compound  space group  system  functional  remark  DOS near EF (about ±0.4 eV) [states/eV per atom]
YbZn₁₁  I4₁/amd  gold-on-zinc substitution (Au_{Zn}) (site 1 of 3), 1 in 22  MS1  doubtful  0.193